First-principles data

MnPS₃ in C2/m, +1% biaxial strain in the (001) plane, other dimensions held by rev-vdW-DF2 => average nearest-neighbor distance 2.156 Å, minimum distance from S to its nearest neighbors 2.049 Å, first-shell S bond distance (max.) 2.050 Å
SnHfCl₈ in P2, -4.5% uniaxial strain along [100], other dimensions held by PBE+D3(BJ) => average nearest-neighbor distance 2.381 Å, minimum distance from Hf to its nearest neighbors 2.314 Å, first-shell Hf bond distance (max.) 2.660 Å